PET-OMat-S (machine-learned potential) gives AsP2 (Pa-3) (remark: doubtful: it includes the strain energy of another functional's geometry) a relative energy E_rel (reference: P21/m structure) of -15.46 meV atom⁻¹.